Simulation summary

Q: What does rev-vdW-DF2 give for the reaction SiH3N(CH3)2* → SiH2N(CH3)2* + H* on Sc/Si-terminated ScSi(010) (axes c < a < b) (remark: this method missed its lab check; no saddle, as the path falls straight to the products)?
A: The energy of the proposed path's top above the adsorbed reactant is 0.11 eV and the energy of the proposed path's top relative to the gas-phase reactant is -1.61 eV.

Task: estimate the r2SCAN result for a Ga atom (bonded to 4 O; 3.99 Å from the defect) at an O vacancy holding one H (charge +1; as H on metal; the missing O was bonded to 1 In and 2 Ga; nearest metals Ga at 1.6 Å, In at 2.5 Å, Ga at 2.8 Å, Ga at 2.8 Å and In at 3.2 Å) in non-crystalline In–Ga–Zn oxide with [In]:[Ga]:[Zn] = 2:3:1 (remark: such values missed their lab check; a learned potential made the glass; includes a lasting rearrangement of the glass).
Answer: quadrupole coupling C_Q of ⁷¹Ga 8.5 MHz and field-gradient asymmetry η 0.81

Task: estimate the DD-RSH-CAM + a hydrogenic model with r²SCAN's band mass result for Te on As's site in luzonite Ga3AlAs4 [P-43m] (an ordered alloy) (remark: this method missed its lab check).
Answer: transition level above valence band (+1/0) 1.89 eV and transition level below conduction band (+1/0) 0.00 eV

Q: What does r²SCAN+rVV10 give for the reaction CH3* + H* → CH4(g) (recombinative desorption) at facing atoms of two dimer rows (Si-CH3 and Ge-H) on otherwise clean 2×1-reconstructed Si(001) surface (simulation cell of area 2.36 nm²) (remark: a bare dimer is flat rather than buckled in some state)?
A: The change in the cell's outward dipole (at the transition state, from the surface before the step) is 0.04 e Å, the Hirshfeld charge of the reacting Ge atom (at the transition state) is 0.01 e, the Hirshfeld charge of the reacting Si atom (at the transition state) is 0.09 e, the Hirshfeld charge of the reacting H atom (at the transition state) is 0.00 e, the Hirshfeld charge of the reacting C atom (at the transition state) is -0.14 e and the change in the cell's outward dipole (after the step, with any gaseous product gone, from the surface before the step) is -0.20 e Å.

Task: estimate the LAK on r²SCAN geometries result for an O atom (bonded to 2 Ga and 1 Zn; 3.94 Å from the defect) at an O vacancy holding two H (charge +2; as one H on metal and a hydroxyl; the missing O was bonded to 2 Ga and 1 Zn; nearest metals Ga at 1.7 Å, Ga at 1.9 Å, Zn at 2.3 Å, Zn at 2.7 Å and Ga at 3.4 Å) in amorphous gallium-zinc oxide (1:1 Ga:Zn) (remark: such values missed their lab check; a learned potential made the glass).
Answer: quadrupole coupling C_Q of ¹⁷O 5.50 MHz

Q: What does optB86b-vdW on r²SCAN geometries give for Sc on Si's site in Ni3Si [Pm-3m] (remark: not checked against measurements)?
A: The solution energy (against bulk Sc and bulk Si) is 0.41 eV.

Q: What does r²SCAN+rVV10 give for a surface O atom (bonded to Ir, and to Ta of the adsorbate; 0.7 Å above the adsorbate-free surface's top heavy atom) beside intact adsorbed TaF5 on Ir(111), with a quarter layer of O in fcc hollows (2×2) (coverage 0.98 per nm²) (remark: a bond of the surface opens)?
A: The bond length O-Ir is 1.96 Å and the bond length O-Ta (to the adsorbate) is 1.88 Å.

Q: What does r2SCAN give for an Mo atom added to borophosphosilicate glass (3 B : 2 P : 14 Si) (net charge 0, mean of per-cell minimum-energy sites) (remark: this method missed its lab check; the glass is a bond-switching model)?
A: The distance from Mo to its nearest atom is 1.67 Å.